| Crystal | Symmetry | Case | Theory | Remark | Result |
|---|---|---|---|---|---|
| MgPb | No. 51 | +2% axial strain in the [010] direction | AM05 | - | computed electronic band gap 0.00 eV |
| TiNbGe2Si2 | No. 5 | biaxial ε∥ = +1.6%, (100) plane | PBE | - | d_max from Ge to its first coordination shell 3.434 Å; perpendicular strain ε⊥ along the (100) normal -0.671 % |
| WFe | No. 65 | +2% axial strain in the [001] direction | PBE | - | magnetization M 0.00 Bohr magnetons per atom |
| Ta3Ge2Si4 | No. 42 | - | MACE-MPA-0 (machine-learned potential) | - | polycrystalline shear modulus in the Voigt-Reuss-Hill approximation 107.3 GPa; Young's modulus (Voigt–Reuss–Hill average) 264.4 GPa; Poisson's ratio (Voigt–Reuss–Hill average) 0.232; polycrystalline longitudinal sound velocity 5.619 km/s; speed of sound (shear waves, polycrystal) 3.320 km/s; Debye temperature from elastic constants 442.4 K |
| HfTa2NbO8 | No. 44 | -1% axial strain in the [010] direction | r2SCAN | - | d_max from Ta to its first coordination shell 2.092 Å; mean strain normal to the load axis 0.238 % |
| Ir3VO8 | No. 65 | - | revTPSS | doubtful: it includes the strain energy of another functional's geometry | heat of formation -1.09 eV per atom |
| AlI3 (aluminium triiodide) | - | 2D form, biaxial strain ε∥ = +3% | PET-MAD-S 1.6 (machine-learned potential) | - | strain energy 10.45 meV per atom; mean in-plane stress (σxx + σyy)/2 (negative in compression) 0.992 N/m |
| KLiTa2O6 | No. 146 | uniaxial [0001] strain of +3%, laterally clamped | mBJ | - | computed electronic band gap 4.01 eV |